DFT results

r2SCAN with HSE06 band edges gives a P vacancy (V_{P}) in monoclinic Na2Ge3P3 (space group #12) (4i, frac. coords. 0.25 0 0.8, growth conditions minimizing the defect's E_form) a formation energy E_f of the defect with charge +3 for a Fermi level at the top of the valence band of 2.46 eV, a formation energy E_f of the defect with charge +2 for a Fermi level at the top of the valence band of 2.03 eV, a formation energy E_f of the defect with charge +1 for a Fermi level at the top of the valence band of 1.54 eV, a formation energy E_f of the defect with charge 0 for a Fermi level at the top of the valence band of 1.58 eV and a formation energy E_f of the defect with charge -1 for a Fermi level at the top of the valence band of 2.36 eV. r2SCAN with HSE06 band edges predicts that a Co-for-Mg substitution (Co_{Mg}) in monoclinic Mg5ZnO6 (space group #12) (lattice site 2a (0 0 0), growth environment most favourable for its incorporation) (remark: further charges may be stable) has a formation energy E_f of the defect with charge +2 for a Fermi level at the top of the valence band of -2.65 eV, a formation energy E_f of the defect with charge +1 for a Fermi level at the top of the valence band of -1.91 eV, a formation energy E_f of the defect with charge 0 for a Fermi level at the top of the valence band of 0.43 eV and a formation energy E_f of the defect with charge -1 for a Fermi level at the top of the valence band of 4.88 eV. r2SCAN+rVV10 with HSE06 band edges predicts that S on Hg's site in HgCdS2 (space group Pmn21) (in the growth that favours it most) (remark: further charges may be stable) has a formation energy E_f of the defect with charge +3 for a Fermi level at the top of the valence band of 0.99 eV, a formation energy E_f of the defect with charge +2 for a Fermi level at the top of the valence band of 0.80 eV, a formation energy E_f of the defect with charge +1 for a Fermi level at the top of the valence band of 1.04 eV and a formation energy E_f of the defect with charge 0 for a Fermi level at the top of the valence band of 1.61 eV. r2SCAN with HSE06 band edges predicts that interstitial Ag in Ag5(PO4)Se (space group P4/nmm) (in the growth that favours it most) has a formation energy E_f of the defect with charge +1 for a Fermi level at the top of the valence band of -0.45 eV and a formation energy E_f of the defect with charge 0 for a Fermi level at the top of the valence band of 0.88 eV. r2SCAN with HSE06 band edges gives an Al-for-Si substitution (Al_{Si}) in tetragonal ordered Ge0.5Si0.5S2 (space group #82) (under the most favorable growth conditions for the defect) (remark: further charges may be stable) a formation energy E_f of the defect with charge +1 for a Fermi level at the top of the valence band of 1.00 eV, a formation energy E_f of the defect with charge 0 for a Fermi level at the top of the valence band of 1.24 eV and a formation energy E_f of the defect with charge -1 for a Fermi level at the top of the valence band of 2.14 eV. r2SCAN+rVV10 with HSE06 band edges gives a Cs vacancy (V_{Cs}) in orthorhombic Cs3AsS4 (space group #62) (4c site at fractional coordinates (0.16, 0.25, 0.09), growth optimized for forming this defect) (remark: further charges may be stable) a formation energy E_f of the defect with charge 0 for a Fermi level at the top of the valence band of 0.99 eV and a formation energy E_f of the defect with charge -1 for a Fermi level at the top of the valence band of 2.08 eV. r2SCAN+rVV10 with HSE06 band edges gives Sm on Cu's site in Cu2BeSiTe4 (space group I-42m) (in the growth that favours it most) (remark: further charges may be stable) a formation energy E_f of the defect with charge +2 for a Fermi level at the top of the valence band of 2.71 eV, a formation energy E_f of the defect with charge +1 for a Fermi level at the top of the valence band of 2.93 eV and a formation energy E_f of the defect with charge 0 for a Fermi level at the top of the valence band of 3.25 eV. r2SCAN+rVV10 with HSE06 band edges predicts that a Ni-for-Mo substitution (Ni_{Mo}) in trigonal MoSeS (space group #164) (under the most favorable growth conditions for the defect) (remark: further charges may be stable) has a formation energy E_f of the defect with charge +2 for a Fermi level at the top of the valence band of 3.19 eV, a formation energy E_f of the defect with charge +1 for a Fermi level at the top of the valence band of 2.62 eV, a formation energy E_f of the defect with charge 0 for a Fermi level at the top of the valence band of 2.67 eV, a formation energy E_f of the defect with charge -1 for a Fermi level at the top of the valence band of 3.20 eV, a formation energy E_f of the defect with charge -2 for a Fermi level at the top of the valence band of 4.21 eV and a formation energy E_f of the defect with charge -3 for a Fermi level at the top of the valence band of 5.74 eV. r2SCAN with HSE06 band edges gives S vacancy in MgCd2S3 (space group Imm2) (site 4d at 0 0.16 0.24, in the growth that favours it most) a formation energy E_f of the defect with charge +2 for a Fermi level at the top of the valence band of -1.30 eV, a formation energy E_f of the defect with charge +1 for a Fermi level at the top of the valence band of 0.60 eV, a formation energy E_f of the defect with charge 0 for a Fermi level at the top of the valence band of 1.61 eV, a formation energy E_f of the defect with charge -1 for a Fermi level at the top of the valence band of 4.67 eV and a formation energy E_f of the defect with charge -2 for a Fermi level at the top of the valence band of 7.96 eV. r2SCAN+rVV10 with HSE06 band edges predicts that a P-on-In antisite defect (P_{In}) in cubic ordered InAs0.875P0.125 (space group #216) (16e site at (0.13, 0.13, 0.13), most favorable growth conditions for the defect) (remark: further charges may be stable) has a formation energy E_f of the defect with charge +2 for a Fermi level at the top of the valence band of 0.60 eV and a formation energy E_f of the defect with charge +1 for a Fermi level at the top of the valence band of 1.03 eV. r2SCAN with HSE06 band edges predicts that a Mg-for-Al substitution (Mg_{Al}) in cubic ordered Ga0.25Al0.75As (space group #215) (under the most favorable growth conditions for the defect) has a formation energy E_f of the defect with charge 0 for a Fermi level at the top of the valence band of 1.31 eV and a formation energy E_f of the defect with charge -1 for a Fermi level at the top of the valence band of 1.39 eV. r2SCAN with HSE06 band edges gives interstitial O in ε-Ag2V4O11 (space group C2/m) (in equilibrium with the phases into which the crystal would decompose) (remark: further charges may be stable) a formation energy E_f of the defect with charge +1 for a Fermi level at the top of the valence band of 0.95 eV, a formation energy E_f of the defect with charge 0 for a Fermi level at the top of the valence band of 1.98 eV and a formation energy E_f of the defect with charge -2 for a Fermi level at the top of the valence band of 5.50 eV.